With r2SCAN meta-GGA, we obtain for a neutral antimony self-interstitial in AsIn4Sb3 in Pm, #6 (32-atom cell) a largest host-atom relaxation distance of 1.343 Å.

Calculations on a neutral sulfur self-interstitial in TiSnS4 (titanium tin sulfide) in P3m1, #156 (36-atom cell) with r²SCAN+D3(BJ) yield a largest host-atom relaxation distance of 1.076 Å.

Calculations on a neutral interstitial hydrogen atom in VPt14Ni intermetallic in P4/mmm, #123 (32-atom cell) with r2SCAN meta-GGA yield a largest host-atom relaxation distance of 0.053 Å.

With DFT (PBEsol), we obtain for a neutral phosphorus vacancy in AsBGaP in R3m, #160 (under -1.2% of biaxial strain in the (0001) plane (on the ordered crystal's own axes), 28-atom cell) a largest host-atom relaxation distance of 0.447 Å.

With r2SCAN meta-GGA, we obtain for a neutral interstitial hydrogen atom in CuGa5O8 (copper gallium oxide) in F-43m, #216 (28-atom cell) a largest host-atom relaxation distance of 0.710 Å.

With r2SCAN meta-GGA, we obtain for a neutral interstitial hydrogen atom in Ca3Ag2Zn intermetallic in Cmmm, #65 (24-atom cell) a largest host-atom relaxation distance of 0.140 Å.

Calculations on a neutral interstitial carbon atom in Y2Zn2In intermetallic in P4/mbm, #127 (30-atom cell) with r2SCAN meta-GGA yield a largest host-atom relaxation distance of 0.172 Å.

With r2SCAN meta-GGA, we obtain for a neutral carbon vacancy (next to 2 Ta) in Y2Ta2C3 (yttrium tantalum carbide) in P-1, #2 (35-atom cell) a largest host-atom relaxation distance of 0.137 Å.